First-principles data

TiNbSi2As2 (P4mm, no. 99) by r²SCAN => enthalpy of formation -0.67 eV/atom
NbTaAl6 (P4/mmm, no. 123) by PET-MAD-S 1.6 (machine-learned potential) => enthalpy of formation -0.43 eV/atom